| formula | space group | functional | mixing enthalpy (reference states: In and Ge, both in space group I4/mmm) [meV atom⁻¹] |
|---|---|---|---|
| GeIn | No. 123 | PET-MAD-S 1.6 (machine-learned potential) | 16.83 |